Computed values

Crystal  Symmetry  Method  Remark  Mean electron mass [electron masses]
KZn4P2As  P4/mmm  r2SCAN meta-GGA  -  0.23
Rb$_{2}$Mg$_{2}$PSb  P4mm  WC  -  0.17
AlGaSe$_{3}$  Cc  rMS-RPBEl  -  0.27
Mg$_{3}$InAlS$_{6}$  R3m  r²SCAN+D3(BJ)  -  0.41
BaNb2O6  C2/m  MGGAC  -  1.14
Rb$_{2}$NaZrOF$_{5}$  I4mm  r2SCAN meta-GGA  doubtful  6.24
Ge$_{2}$BiSbSe$_{5}$  Cm  r2SCAN meta-GGA  doubtful: the gap is so narrow that the bands may be inverted  0.14
InGa$_{2}$Al$_{2}$P$_{5}$  I-4m2  DFT (PBEsol)  -  0.29
PbSiS4  I-4  HSE06 hybrid DFT  -  0.85
AgBSe2  Cc  DFT-LDA  -  0.60
KInO$_{2}$  P-3m1  DFT (PBEsol)  -  0.30
Ga2Al2TeS3Se2  P1  HSE06 hybrid DFT  -  0.26
SrAg$_{2}$S$_{2}$  I4$_{1}$/amd  DFT (PBEsol)  -  0.23
ScAsO4  P2/c  vdW-DF  -  0.82
RbRhTe$_{2}$  R-3m  r2SCAN meta-GGA  -  0.23
MgZn4SeTe4  Imm2  TASK  -  0.18